A Ga atom (bonded to 4 O; 3.28 Å from the defect) at an O vacancy (charge +2; the missing O was bonded to 3 Ga; nearest metals Ga at 1.8 Å, Ga at 1.9 Å, Ga at 2.6 Å, Ga at 3.2 Å and Ga at 3.3 Å) in a-GaZnO (Ga:Zn = 5:1) was studied in HSE06 on r2SCAN geometries (remark: such values missed their lab check; a learned potential made the glass; includes a lasting rearrangement of the glass; the sign means little, as η is near 1), where its gallium-71 quadrupolar coupling C_Q equals 15.2 MHz. A Ga atom (bonded to 5 O; 2.67 Å from the defect) at interstitial H (charge +1; as a hydroxyl; nearest metals Ga at 2.4 Å, Ga at 2.4 Å, Ga at 2.6 Å, Ga at 2.7 Å and Ga at 3.4 Å) in Ga2O3 in the amorphous state was studied in HSE06 on r2SCAN geometries (remark: such values missed their lab check; a learned potential made the glass), where its gallium-71 quadrupolar coupling C_Q equals -13.9 MHz. A Ga atom (bonded to 4 O; 2.95 Å from the defect) at an O vacancy (charge +2; the missing O was bonded to 1 In and 2 Ga; nearest metals Ga at 1.7 Å, In at 2.4 Å, Ga at 2.9 Å, Ga at 3.0 Å and In at 3.4 Å) in amorphous In-Ga-Zn oxide (In:Ga:Zn = 3:2:1) was studied in LAK on r2SCAN geometries (remark: such values missed their lab check; a learned potential made the glass; includes a lasting rearrangement of the glass), where its gallium-71 quadrupolar coupling C_Q equals 19.4 MHz. Within LAK on r2SCAN geometries, a Ga atom (bonded to 4 O; 3.76 Å from the defect) at interstitial H (charge +1; as a hydroxyl; nearest metals Ga at 2.4 Å, Ga at 2.5 Å, Ga at 2.6 Å, In at 2.8 Å and Ga at 2.8 Å) in amorphous In-Ga oxide (In:Ga = 1:5) (remark: such values missed their lab check; a learned potential made the glass) is found to have a gallium-71 quadrupolar coupling C_Q of -20.2 MHz. Within r2SCAN with semicore states, a Ga atom (bonded to 4 O at 1.82 to 1.89 Å) in a-InGaO (In:Ga = 1:2) (defect-free, quenched sample 7) (remark: such values missed their lab check; a learned potential made the glass) is found to have a gallium-71 quadrupolar coupling C_Q of -15.8 MHz. Within LAK on r2SCAN geometries, a Ga atom (bonded to 4 O; 3.20 Å from the defect) at an O vacancy with one H 3.3 Å away (charge -1; as H on metal; the missing O was bonded to 2 Ga and 1 Zn; the metals nearest to the vacant site are In at 1.5 Å, Ga at 1.8 Å, Zn at 2.1 Å, In at 3.2 Å and Ga at 3.3 Å) in amorphous mixed oxide of indium, gallium and zinc in the atomic proportions 1:2:1 (remark: such values missed their lab check; a learned potential made the glass; metals trap two of the electrons, and in HSE06 such forms are almost never as stable as charge +1) is found to have a gallium-71 quadrupolar coupling C_Q of 9.6 MHz. A Ga atom (bonded to 4 O at 1.81 to 1.95 Å) in amorphous Ga-Zn oxide (Ga:Zn = 2:1) (defect-free, quenched sample 6) was studied in r2SCAN with semicore states (remark: such values missed their lab check; a learned potential made the glass), where its gallium-71 quadrupolar coupling C_Q equals 24.8 MHz. Within r2SCAN, a Ga atom (bonded to 4 O; 3.05 Å from the defect) at an O vacancy with one H 3.9 Å away (charge -1; as H on metal; the missing O was bonded to 1 Ga and 3 Zn; the metals nearest to the vacant site are Zn at 1.5 Å, Zn at 1.6 Å, Zn at 1.8 Å, Zn at 2.0 Å and Zn at 3.3 Å) in amorphous Ga-Zn oxide (Ga:Zn = 1:2) (remark: such values missed their lab check; a learned potential made the glass; metals trap two of the electrons, and in HSE06 such forms are almost never as stable as charge +1) is found to have a gallium-71 quadrupolar coupling C_Q of 17.5 MHz and an EFG asymmetry parameter η of 0.68.